* Cd4SeTe3 (R3m), (11-20) surface, 6.9 Å film: DFT-PBE specific surface energy 0.22 J/m²